At the DFT-r2SCAN level, the (010) surface plane of Nb7Ta2 (C2/m) (4.6 Å slab) shows a calculated band gap of 0.0 eV.

At the DFT-HSE06 level, the (10-10) surface plane of Al2Ga3Y (P-3m1) (11.7 Å slab) shows a DOS near EF (about ±0.2 eV) of 0.325 states/eV per atom.

According to MVS, neutral Ti on the Hf site in Hf2S2Se4Ti (P-3m1) (36-atom supercell) (remark: doubtful: the average over energy may be far from the value at the Fermi level itself, and can even change the other way) has a DOS near EF (about ±0.4 eV) of 0.177 states/eV per atom.

At the MACE-MPA-0 (machine-learned potential) level, CoPt2 (P-62m) shows a V/N of 14 Å³/atom.

According to DFT-HSE06, the (010) surface plane of BiO6Pb2Sc (P21/c) (11.7 Å slab) has a calculated minimum direct band gap of 2.465 eV.

At the DFT-HSE06 level, the (010) surface plane of Ag2AuF6Ga (C2/m) (17.1 Å slab) shows a surface energy per unit area of 0.2 J/m2.

According to DFT-r2SCAN, the (100) surface of Sn2Ge3SeTe4 (Imm2) (8.4 Å film) has an ionization potential (IP) of 4.5 eV.

According to r2SCAN-L, an Au substitutional on Ge in beta-Ge2Mo (I4/mmm) (1 of 18 replaced) (remark: doubtful: it includes the strain energy of another functional's geometry) has a substitution energy E_sub of 1.6 eV.

According to DFT (LDA), CoGe2Nb (P4/nmm) (remark: doubtful: it includes the strain energy of another functional's geometry) has a heat of formation of -0.4 eV per atom.

At the SOGGA level, a P substitutional on N in La2N2Pt (I4/mmm) (1 of 10 replaced) shows a substitution energy E_sub of 1.2 eV.

At the DFT-HSE06 level, GeMn2SiSr (Cmcm) shows a V/N of 21 Å³/atom.

At the DFT-r2SCAN level, the (110) surface of V2In (I4/mmm) (11.2 Å film) shows a DOS near EF (about ±0.2 eV) of 0.925 states/eV per atom.